Q: What does HSE06 give for a nearest-neighbor Ge_Zr–Nb_Zr pair in baddeleyite (ZrO₂) (in its lowest form at each charge) (remark: the supercell may bias an open shell's anisotropy; not checked against measurements)?
A: The change in formation energy per unit tensile biaxial strain in the (001) plane for charge state -2 with the Fermi level at the valence band maximum is -163 meV/% and the dE_f/dε (uniaxial stress ∥ [100], tensile ε > 0, q = -2, E_F = E_VBM) is -126 meV/%.

Task: estimate the TASK on r2SCAN geometries result for bulk BP (F-43m) in which 1.56% of the phosphorus sites are occupied by oxygen (impurity density 6.7×10²⁰ cm⁻³) (periodic array of neutral dopants, at the undoped r2SCAN lattice, site symmetry 3m, no spin-orbit coupling) (remark: not checked against measurements).
Answer: M_rms·V_cell for dopant scattering of electrons (q = 0.69 Å⁻¹, states 0.04 eV from E_c) 94 eV Å³

Q: What does ωB97M-V//ωB97X-D3(BJ) give for the gas-phase dissociation La(NH2)(NEtMe)2 → La(NEtMe)2 + NH2 (remark: not checked against measurements)?
A: The bond strength (BDE, 0 K) is 4.12 eV.

Task: estimate the r2SCAN result for a nearest-neighbor Mg_Zn–Zn_Ga pair in InGaZnO₄ in P2/m (with its cations ordered, net spin 1 μB at charge 0 and 0 μB at charge -1) (remark: such barriers missed their lab check, and real ones can be far lower).
Answer: E_b,n (classical, CC diagram, q = 0 before capture) 0.65 eV

Task: estimate the DD-r2SCAN result for a nearest-neighbor Ca_Hf–V_O pair in baddeleyite-type HfO₂ (on the O site with 3 Hf neighbours at a mean 2.08 Å, net spin 1 μB at charge -1 and 0 μB at charge -2, in a metastable form at charge -2).
Answer: E(-/2-) - E_VBM 5.50 eV and E_CBM - E(-/2-) 1.08 eV

Q: What does r2SCAN give for vacancy-mediated migration of Ru in TaB₂ in P6/mmm (on Ta's site, paired with a vacancy of Ta) (remark: this method missed its lab check; the ideal crystal is unstable in this method)?
A: The activation energy of diffusion at a fixed vacancy concentration is 4.81 eV.

Task: estimate the RPBE//r2SCAN+rVV10 result for the reaction H2S(g) → S(surface) + H2(g) on ZrN(100) surface carrying 9.5 adsorbed sulfur atoms per nm², with no adsorbates beforehand (0.84 nm² cell) (remark: not checked against measurements; a rebuilt layer, which a real surface needn't reach; the slab may be too thin).
Answer: cumulative average reaction energy up to this coverage, starting from zero -0.95 eV

Q: What does r2SCAN give for Al on Y's site next to Si on Y's site in cubic Y2O3 in Ia-3 (charge +1, C1 symmetry, local vibrational mode: the 3rd highest of 5, mainly a stretch of O-Si) (remark: its lab check passed, but had no case like this)?
A: The change in harmonic wavenumber when the defect's silicon-28 atom is replaced by silicon-30 is -8.5 cm-1 and the ¹⁶O → ¹⁸O isotope shift of the harmonic frequency for an O atom 1.69 Å from the defect Si atom is -20.3 cm-1.

Task: estimate the r2SCAN ΔSCF on HSE06 geometries result for an Al atom (bonded to 4 O at 1.85 to 1.93 Å; 1.7 Å from the defect's centre; 4.1 Å into the amorphous Al2O3 from the interface) at an O vacancy (charge 0; 4.4 Å into the amorphous Al2O3 from the interface) in a stack of amorphous Al₂O₃ on the (2̄01) surface of β-Ga₂O₃ (remark: atoms' shifts narrowly missed their lab check; one small model of the interface; the glass has partly ordered; the frozen core made Al's shifts 12% off in test molecules).
Answer: E_B(Al 2p, with defect) − E_B(Al 2p, same atom without defect) -0.74 eV

Task: estimate the r2SCAN result for diffusion of the N self-interstitial along the Σ5 (310)[001] symmetric tilt grain boundary in rock-salt TiN (remark: not checked against measurements).
Answer: ΔE_seg (reference: same defect in bulk TiN, negative = segregation favored) -4.13 eV

Q: What does HSE06 ΔSCF on r2SCAN+rVV10 geometries give for a surface O atom (bonded to H, and to S of the adsorbate; accepting an H bond from O, donating an H bond to O; 0.7 Å above the adsorbate-free surface's top heavy atom) beside reacted atomic S (turned into HOS (with OH from the slab, on Si)) on α-SiO₂(0001) (quartz) with 9.7 geminal Si–OH groups per nm² (coverage 0.70 per nm²) (remark: its lab check passed, but had no case like this; other products may be lower)?
A: The O 1s binding energy (referenced to the vacuum level of the adsorbate-free surface, calibrated to one measured line) is 538.60 eV and the ΔE_B(O 1s) relative to the substrate line is 0.61 eV.

Task: estimate the PBEsol on HSE06 geometries result for a nearest-neighbor C_Al–C_Al pair in alpha-Al₂O₃ in R3̄c (charge +3, spin 1/2, about C1 symmetry).
Answer: total aluminum spin population -0.01 electrons, total carbon spin population 0.00 electrons and total oxygen spin population 1.01 electrons

Task: estimate the r2SCAN + T-matrix and Boltzmann transport result for a Se_N center in β-Si₃N₄ (2c (on the threefold axis) N site, charge -1, no free-carrier scattering, 1e20 defects/cm³, averaged over directions) (remark: this method missed its lab check on dopants that give free carriers; the defect's scattering is probably a little low; may not be converged in the phonon mesh; this method makes the pure crystal's conductivity far too high).
Answer: κ_ph at 300 K for a 20 nm phonon-boundary scattering length 16.0 W/mK, κ_ph at 300 K for a 100 nm phonon-boundary scattering length 28.3 W/mK and κ_ph at 300 K for a 1000 nm phonon-boundary scattering length 45.6 W/mK

Task: estimate the r2SCAN result for an O atom (bonded to 1 In and 2 Zn; 2.59 Å from the defect) at interstitial H (charge -1; as H on metal; nearest metals In at 1.9 Å, Zn at 2.0 Å, In at 2.2 Å, In at 3.2 Å and In at 3.2 Å) in amorphous InZnO_x (In/Zn = 1/2) (remark: such values missed their lab check; a learned potential made the glass; usually not the lowest form at this charge).
Answer: ¹⁷O QCC (C_Q) 3.47 MHz and quadrupole asymmetry parameter η 0.42

Q: What does LAK on r2SCAN geometries give for the O atom (of those within 4 Å) whose 1s level changes most at an O vacancy holding one H (charge +1) in amorphous InZnO_x (In/Zn = 2/1) (remark: such values missed their lab check; a learned potential made the glass; some sites aren't minima in HSE06; some sites include a lasting rearrangement of the glass)?
A: The average absolute quadrupolar coupling constant C_Q of O-17, 7 sites bonded to 4 In is 2.02 MHz.

Task: estimate the PBE0-D3(BJ)/SMD//B3LYP-D4 result for the reaction of Si(NHSiH₃)(NH₂)₂-NHSiH₃ (cluster model of silicon nitride) with HO₂⁻ in water that cleaves the Si-N bond of the cluster while leaving the O-O bond of HO₂⁻ intact (3 further explicit waters, etchant at 1 mol/L, associative path) (remark: this method missed its lab check; the change with temperature is unreliable; ωB97M-V's Si-N barriers are far below those from measured etch rates).
Answer: log10 of the Eyring rate constant per bond (s⁻¹) at 80 °C and 1 M etchant 3.7

Q: What does r2SCAN with HSE06 band edges give for a Sb_Al center in MgAl₂O₄ spinel in Fd3̄m (remark: a charge may not be stable; an unsure finite-size correction; the host's gap may be too narrow)?
A: The E(2-/3-) - E_VBM is 6.91 eV, the E_CBM - E(2-/3-) is 0.27 eV, the E(3-/4-) - E_VBM is 7.03 eV and the E_CBM - E(3-/4-) is 0.15 eV.

Task: estimate the harmonic transition-state theory on RPBE//rev-vdW-DF2 result for the reaction CH3CH(CH3)OH* → CH3CH(CH3)O* + H* on Ir(111) precovered with 1.9 (Cp) per nm² (1.61 nm² cell) (remark: the layer has a lower arrangement that the search missed; any barrier to entering the layer is left out; may be too fast, as any rise to the separated fragments isn't counted).
Answer: log10 γ (reaction probability per gas-phase collision with the surface, no blocking by the layer, 300 °C) -12.2

Task: estimate the r2SCAN result for N diffusion along the Σ = 9 (114)[11̄0] symmetric tilt boundary in body-centered cubic W (remark: this method missed its lab check).
Answer: segregation energy relative to the most stable site in bulk W (negative = favourable) -2.62 eV

Task: estimate the LAK on r2SCAN geometries result for a Ga atom (neighbours O at 1.86, 1.91, 1.91 and 1.92 Å; nearest metal Ga at 2.82 Å; 1.78 Å from the defect) at an O vacancy with one H 2.9 Å away (charge 0; as H on metal; the missing O was bonded to 3 Ga; the metals nearest to the vacant site are Ga at 1.4 Å, Ga at 1.8 Å, Ga at 2.6 Å, Ga at 3.4 Å and Ga at 3.5 Å) in amorphous Ga2O3 (remark: not checked against measurements; a learned potential made the glass; the isotropic part lacks core polarization; this form is never the stable one in HSE06).
Answer: A_iso(⁶⁹Ga) 314 MHz, ⁶⁹Ga principal hyperfine coupling (smallest in magnitude) 282 MHz, principal ⁶⁹Ga HFCC (middle in magnitude) 287 MHz and ⁶⁹Ga hyperfine tensor eigenvalue of greatest magnitude 374 MHz

Task: estimate the r2SCAN on r2SCAN+rVV10 geometries result for a surface Ni atom (bonded to 4 Si, and to Cl of the adsorbate; 0.1 Å above the adsorbate-free surface's top heavy atom; one of 2 alike) beside intact adsorbed PCl3 on bare NiSi(010), in the setting Pnma, whose b is the shortest axis (coverage 0.89 per nm²) (remark: the thin slab distorts; the surface is metastable, as it has a lower form; at best metastable, as a reacted form is lower).
Answer: ground-state Bader charge of Ni -0.33 e, Bader charge of Ni with the core hole (hole charge included) 0.03 e and spread of the Ni 2p3/2 initial-state shifts across like atoms (highest minus lowest) 0.05 eV

Q: What does DD-PBE0 on HSE06 geometries give for a nearest-neighbor C_Si–Si_C pair in 4H-SiC in P6₃mc (4H polytype, charge +1, spin 1/2, on the hexagonal site of C and the quasi-cubic site of Si, about Cs symmetry, nucleus: Si with 3 C at 1.86 to 1.87 Å and 1 Si at 2.21 Å, 2.21 Å from the atom with the most spin)?
A: The local spin population from Voronoi analysis is 0.002 electrons.

Q: What does r2SCAN+rVV10 give for an orthorhombic (Pca2_1) HfO₂(001) ferroelectric capacitor with Ag(111) electrodes at zero bias (8 cation planes thick, fcc Ag strained to fit the film, abrupt single-domain model, polarization counted from cubic fluorite) (remark: this method missed its lab check; includes any change in the interface's bonding)?
A: The Φ_n(P away from electrode) − Φ_n(P toward electrode) is 0.03 eV and the λ_eff of the electrode/film interface is 0.002 Å.

Q: What does one-shot HSE06 on r2SCAN+rVV10 orbitals and geometries give for a freestanding (101)-oriented tetragonal ZrO₂ (P42/nmc) thin film with a thickness of 6 cation layers (indexed on a 3.6 × 3.6 × 5.2 Å cell, with 2 H2O taken up on each face, doped with 2 Al for Zr and 1 O vacancy per 45 Å² cell, dopants in the outermost cation layer) (remark: not checked against measurements; includes a lasting rearrangement of the host; sensitive to the arrangement of H; the k-mesh can miss a band edge)?
A: The ionisation energy I for the face near the dopant sites is 7.89 eV, the VBM depth below the far-side vacuum level is 7.67 eV, the E_vac − E_CBM at the surface near the dopants is 2.03 eV, the depth of the conduction band minimum below the vacuum level of the far face is 1.81 eV and the computed band-gap energy (counting any surface states) is 5.86 eV.

Q: What does HSE06 give for scandium- and hydrogen-doped tetragonal ZrO₂ (space group P42/nmc) with Sc on 6.25% of the cation sites and H on 3.12% of the anion sites (stress-free, one quasi-random Zr30Sc2O62H2 cell) (remark: not checked against measurements)?
A: The computed band-gap energy (counting any defect levels) is 5.36 eV.

Task: estimate the HSE06 on r2SCAN geometries result for an O atom (bonded to 3 In and 1 Zn; 3.41 Å from the defect) at interstitial H (charge -1; as a hydroxyl; nearest metals Zn at 2.5 Å, Zn at 2.6 Å, In at 2.7 Å, In at 2.7 Å and In at 2.8 Å) in amorphous InZnO_x (In/Zn = 5/1) (remark: such values missed their lab check; a learned potential made the glass; it may ionize in a larger cell; metals trap two of the electrons, and in HSE06 such forms are almost never as stable as charge +1).
Answer: ¹⁷O QCC (C_Q) -1.02 MHz

Q: What does optB88-vdW//rev-vdW-DF2 give for AlH(CH₃) adsorbed on an aluminum-terminated Al₃Ti(110) slab precovered with 17.9 titanium atoms per nm² (1.4 nm² cell) (remark: the same calculation in rev-vdW-DF2 missed its lab check on clean surfaces; the program warned about an electronic state)?
A: The energy of formation from Al(s) and CH₄(g) is -2.32 eV and the ΔE_ads relative to the clean surface (positive = weaker adsorption) is -2.06 eV.

Task: estimate the HISS result for a V_O center in cubic Sc₂O₃ (net spin 1 μB at charge +1 and 0 μB at charge 0).
Answer: mass-weighted lattice relaxation ΔQ between the +1 and 0 charge states 1.50 amu^½ Å and largest atomic displacement between the +1 and 0 charge states 0.10 Å

Task: estimate the LC-ωPBE-D3(BJ)/SMD//B3LYP-D4 result for the aqueous reaction HfF₃-OSi(OH)₃ + HCl (Hf–O cleavage, Hf silicate cluster model) (3 further explicit waters, etchant at 1 mol/L, its parts already together, a path on which the metal first binds the new group) (remark: this method missed its lab check; includes the metal's uptake of water; the metal may hold too few waters; forms with a further bridge, which can be much lower, were left out).
Answer: reactant-complex free energy at 25 °C, referenced to the free reactants -75.1 kJ mol⁻¹, Gibbs free energy of the first transition state (Hf-Cl bond formation) relative to the separated reactants at 25 °C -33.2 kJ mol⁻¹, G_rel of the 1st intermediate (intact bond, new metal-bound group other than H2O, T = 25 °C, referenced to separated reactants) -63.3 kJ mol⁻¹, relative free energy of the bond-intact second intermediate bearing a new non-aqua ligand on the metal (25 °C, sum of isolated reactants set to zero) -68.9 kJ mol⁻¹ and ΔG‡ for Hf-O bond cleavage via TS3 measured from the separated reactants at 25 °C -48.0 kJ mol⁻¹

Q: What does r2SCAN+rVV10 give for a shorted Hf₀.₅Zr₀.₅O₂-based FeCAP (Pca21 phase, (111) orientation) with Rh(111) electrodes (6 cation planes thick, ordered alloy, fcc Rh strained to fit the film, abrupt single-domain model, polarization counted from cubic fluorite, with 1/2 N added for each outermost cation at its top interface, polarized toward the top interface) (remark: not checked against measurements; includes any change in the interface's reconstruction)?
A: The energy relative to the stoichiometric interface (N₂ reference at 0 K, uncorrected) is -0.38 eV per N added.

Q: What does RPBE on r2SCAN geometries give for one impact of a neutral 25 eV Ar atom on clean Si(100)-p(2×2) asymmetric-dimer surface after addition of 8.5 F/nm² (incident along the normal, aimed at a point 0.1 Å from the highest Si atom, on a line that passes 0.78 Å from F 1.4 Å above the top and 0.10 Å from Si at the top, slab at 0 K) (remark: not checked against measurements; one trajectory, not a mean)?
A: The energy of the relaxed post-impact slab and all outgoing species at rest, relative to the initial slab plus the isolated projectile is 3.26 eV.

Q: What does HSE06-D3//r2SCAN+rVV10 give for RuCp2 adsorbed on bare tetragonal SrTiO3(001), TiO2-ended (coverage 0.83 per nm², intact) (remark: not checked against measurements; the real surface's reconstruction is left out)?
A: The E_ad (negative values indicate attraction to the surface) is -1.17 eV.